LiMnO3 in C2/m by r2SCAN+U → calculated minimum direct energy gap 1.14 eV
Bi2O3 in Cmc2_1 by optB86b-vdW → calculated minimum direct energy gap 1.88 eV; vs measured: Bi2O3 (β, tetragonal, P-421c): band gap = 2.58 eV